Simulation summary

1. CaZrFe<sub>4</sub>Si<sub>4</sub> in #123, neutral Si vacancy (4-fold site), cell size N<sub>atoms</sub> = 40: DFT (PBEsol) density of states within about 0.4 eV of the Fermi level 0.868 states/eV per atom, spin polarisation near the Fermi level 3.80 %, largest spin moment on one atom 1.639 μB
2. Ni6Cu5Al in Immm: BLYP density of states within about 0.4 eV of the Fermi level 1.037 states/eV per atom
3. L12 VPd<sub>3</sub>, Sr substitutional on vanadium, 1-in-8 replacement: r2SCAN meta-GGA density of states within about 0.4 eV of the Fermi level 0.848 states/eV per atom, spin polarisation near the Fermi level 51.60 %, net spin moment of the cell 9.953 μB, largest spin moment on one atom 1.752 μB
4. BaPtCu in #187, La substitutional on Ba, 1-in-8 replacement: DFT (PBEsol) density of states within about 0.4 eV of the Fermi level 0.434 states/eV per atom
5. ZrNi<sub>5</sub>Pt<sub>3</sub> in #44: r2SCAN meta-GGA density of states within about 0.4 eV of the Fermi level 0.842 states/eV per atom, spin polarisation near the Fermi level -60.60 %, largest spin moment on one atom 0.740 μB
6. Mo<sub>3</sub>S<sub>3</sub>Br in #148, neutral Br vacancy, cell size N<sub>atoms</sub> = 28: DFT (PBEsol) density of states within about 0.4 eV of the Fermi level 0.535 states/eV per atom
7. LaScRhSi2 in I-4m2, neutral Rh vacancy, 25-atom cell: SCAN+rVV10 density of states within about 0.4 eV of the Fermi level 0.406 states/eV per atom
8. TiV<sub>2</sub>NbO<sub>8</sub> in #35, Re substitutional on Nb, 1-in-4 replacement: r2SCAN meta-GGA density of states within about 0.4 eV of the Fermi level 0.266 states/eV per atom, spin polarisation near the Fermi level 93.83 %, net spin moment of the cell 12 μB, largest spin moment on one atom 1.335 μB
9. PtPd<sub>3</sub>Bi<sub>8</sub> in #148, neutral Bi antisite on the Pd site, cell size N<sub>atoms</sub> = 24: HISS density of states within about 0.4 eV of the Fermi level 0.399 states/eV per atom
10. Ba<sub>2</sub>PdAu<sub>3</sub>Ga<sub>4</sub> in #115, neutral Ga vacancy (site 1 of 3), cell size N<sub>atoms</sub> = 30: HSE06 hybrid DFT density of states within about 0.4 eV of the Fermi level 0.477 states/eV per atom
11. UPS in #129, Br substitutional on S, 25% Br doping: DFT (PBEsol) density of states within about 0.4 eV of the Fermi level 1.819 states/eV per atom, spin polarisation near the Fermi level 69.13 %, net spin moment of the cell 9.076 μB, largest spin moment on one atom 1.899 μB
12. ordered TaW<sub>0.5</sub>Mo<sub>0.5</sub>Se<sub>4</sub> in #156: r²SCAN+D3(BJ) density of states within about 0.4 eV of the Fermi level 0.339 states/eV per atom
13. Pd<sub>6</sub>Ag<sub>2</sub>Ge in #189: DFT (PBEsol) density of states within about 0.4 eV of the Fermi level 0.575 states/eV per atom
14. CaB<sub>2</sub>NbO<sub>6</sub> in #148, neutral Nb vacancy, cell size N<sub>atoms</sub> = 40: HSE12 density of states within about 0.4 eV of the Fermi level 0.233 states/eV per atom
15. Sc<sub>3</sub>Ag<sub>4</sub>Ge<sub>2</sub> in #157, neutral Ge vacancy, cell size N<sub>atoms</sub> = 27: HSE06 hybrid DFT density of states within about 0.4 eV of the Fermi level 0.389 states/eV per atom
16. Hf<sub>4</sub>TiC<sub>2</sub>N<sub>3</sub> in #71, S substitutional on C, 1-in-6 replacement: DFT (PBEsol) density of states within about 0.4 eV of the Fermi level 0.326 states/eV per atom
17. tetrataenite (NiFe), vanadium substitutional on Ni, 6.25% V doping: r2SCAN meta-GGA (remark: doubtful) density of states within about 0.4 eV of the Fermi level 0.655 states/eV per atom, spin polarisation near the Fermi level -56.50 %, net spin moment of the cell 52.61 μB, largest spin moment on one atom 2.937 μB
18. SrMgPd2Ga in I-4m2, Zn substituting for Ga, 1 in 5: r2SCAN meta-GGA density of states within about 0.4 eV of the Fermi level 0.424 states/eV per atom
19. InSb<sub>2</sub>Te<sub>4</sub> in #12: MS1 density of states within about 0.4 eV of the Fermi level 0.378 states/eV per atom
20. Ca2RhAl3 in R-3m, neutral Al vacancy, 24-atom cell: HISS density of states within about 0.4 eV of the Fermi level 0.390 states/eV per atom
21. ordered Sr<sub>2</sub>Sb<sub>0.5</sub>As<sub>0.5</sub> in #123: DFT (PBEsol) density of states within about 0.4 eV of the Fermi level 0.536 states/eV per atom
22. ordered Ta<sub>0.5</sub>Nb<sub>0.5</sub>SiP in #99, neutral Ta vacancy, cell size N<sub>atoms</sub> = 24: BLYP density of states within about 0.4 eV of the Fermi level 0.256 states/eV per atom
23. MgCuSb in #62, Mn substitutional on Cu, 1-in-8 replacement: DFT (PBEsol) density of states within about 0.4 eV of the Fermi level 0.251 states/eV per atom, spin polarisation near the Fermi level -36.21 %, net spin moment of the cell 3.555 μB, largest spin moment on one atom 3.226 μB
24. La<sub>5</sub>In<sub>3</sub> in #15, neutral In vacancy (next to 2 In and 8 La), cell size N<sub>atoms</sub> = 32: DFT (PBEsol) density of states within about 0.4 eV of the Fermi level 1.255 states/eV per atom